DFT results

* Ti2PtO6 [P21/c]: r2SCAN volume 10.6 Å³/atom
* Cs7CNBr6 [Cm]: r2SCAN net moment 0.00 μB/atom
* ordered Cs0.25Rb0.5Na0.25Ge0.5Si0.5 [Pnma]: r2SCAN density 3.12 g/cm³, cohesive energy 2.75 eV/atom
* BiIn5Se [Pm]: r²SCAN+rVV10 density 7.21 g/cm³, energy above competing phases 45 meV/atom, cohesive energy 2.79 eV/atom, states at Fermi level 0.33 per eV per atom
* Fe2CuTlSe2S2 [P2]: r2SCAN energy of formation -0.48 eV/atom
* GaZnKP2 [I-4m2]: r2SCAN mass that the first step gives off as Zn 27.7 %
* AlCoS3 [Pnma]: the RPA on formation and cohesion (on r²SCAN's orbitals) cohesive energy by the RPA 3.96 eV per atom
* Fe2S3 [R-3c]: r²SCAN+rVV10 energy of formation -0.48 eV/atom